Computed values

| Formula | Space group | Case | Theory | Remark | ΔH<sub>f</sub> (E<sub>F</sub> = E<sub>VBM</sub> + E<sub>g</sub>/2) [eV] |
|---|---|---|---|---|---|
| zirconium tin sulfide ZrSnS<sub>3</sub> | Pnma | niobium-on-zirconium substitution (Nb<sub>Zr</sub>), defect formation energy minimized over growth conditions | r2SCAN+rVV10 with HSE06 band edges | - | 0.77 |
| Sr<sub>2</sub>PO<sub>3</sub>N | Pnma | lanthanum-on-strontium substitution (La<sub>Sr</sub>), 4c position, (x, y, z) = (0.01, 0.25, 0.2), growth chemical potentials minimizing the defect's E<sub>form</sub> | r2SCAN with HSE06 band edges | further charges may be stable | 0.16 |
| beta-Ga2O3 | C2/m | interstitial N, in the growth that favours it most | r2SCAN with HSE06 band edges | further charges may be stable | 5.64 |
| CuScHfSe4 | Imma | Hf on Sc's site, in the growth that favours it most | r2SCAN with HSE06 band edges | further charges may be stable | -0.03 |
| lithium holmium antimonide Li<sub>3</sub>HoSb<sub>2</sub> | P-3m1 | hydrogen interstitial (H<sub>i</sub>), defect formation energy minimized over growth conditions | r2SCAN with HSE06 band edges | - | 1.46 |
| Ca3Ga2N4 | C2/c | Ga on Ca's site, site 4e at 0 0.1 0.25, in the growth that favours it most | r2SCAN with HSE06 band edges | - | 2.15 |
| β-Tl<sub>2</sub>TeO<sub>3</sub> | - | chlorine-on-oxygen substitution (Cl<sub>O</sub>), 4e position (0.11, 0.7, 0.34), grown under conditions most conducive to this defect | r2SCAN+rVV10 with HSE06 band edges | further charges may be stable | 1.12 |
| Cu<sub>2</sub>CdSnTe<sub>2</sub>S<sub>2</sub> | Fmm2 | sulfur antisite on the tellurium site (S<sub>Te</sub>), defect formation energy minimized over growth conditions | r2SCAN+rVV10 with HSE06 band edges | - | -0.02 |